With PBEsol, we obtain for LiNbO3-type LiTaO3 an ω_max(Γ) of the simulation cell of 903.4 cm⁻¹.
With LDA, we obtain for a free-standing 2D crystal of BiSbO2Br2 an ω_max(Γ) of the simulation cell of 532.2 cm⁻¹.
Calculations on ordered HgTe0.75Se0.25 in P-43m, cubic with PBEsol yield an ω_max(Γ) of the simulation cell of 151.1 cm⁻¹ and an energy relative to the composition-weighted average of HgTe and HgSe in their F-43m forms of 7.956 meV per atom.
Calculations on Al2Ga2Sb3Bi in Pmm2, orthorhombic with r2SCAN yield an ω_max(Γ) of the simulation cell of 323.6 cm⁻¹ and an energy relative to the composition-weighted average of Ga4Sb3Bi and Al4Sb3Bi in their Pmm2 forms of 4.541 meV per atom.
Calculations on PbSiGe2 in P-4m2, tetragonal with PET-MAD-S 1.6 (machine-learned potential) yield an ω_max(Γ) of the simulation cell of 354.7 cm⁻¹ and an energy relative to the composition-weighted average of SiGe and PbGe in their F-43m forms of 68.40 meV per atom.
Calculations on ordered Sn0.75Ge0.25S2 in I-42m, tetragonal with r2SCAN+D3(BJ)-ATM yield an ω_max(Γ) of the simulation cell of 415.0 cm⁻¹ and an energy relative to the composition-weighted average of GeS2 and SnS2 in their P42/nmc forms of 4.039 meV per atom.
With PET-MAD-S 1.6 (machine-learned potential), we obtain for a free-standing 2D crystal of InS an ω_max(Γ) of the simulation cell of 321.6 cm⁻¹.
With PBEsol, we obtain for ordered HgSe0.25S0.75 in Pmm2, orthorhombic an ω_max(Γ) of the simulation cell of 268.9 cm⁻¹.
With PBEsol, we obtain for SnSiO4 in I41/amd an ω_max(Γ) of the simulation cell of 983.2 cm⁻¹.
Calculations on half-Heusler LiZnAs in F-43m, cubic with PET-OMat-S (machine-learned potential) yield an ω_max(Γ) of the simulation cell of 362.9 cm⁻¹.
With r2SCAN, we obtain for Cd3ZnTe3S in R3m an ω_max(Γ) of the simulation cell of 249.1 cm⁻¹ and an energy relative to the composition-weighted average of Cd3ZnTe4 and Cd3ZnS4 in their P-43m forms of 30.54 meV per atom.
Calculations on ordered Zn0.5Cd0.5As2 in F222, orthorhombic with r2SCAN yield an ω_max(Γ) of the simulation cell of 260.8 cm⁻¹ and an energy relative to the composition-weighted average of CdAs2 and ZnAs2 in their I4122 forms of -3.468 meV per atom.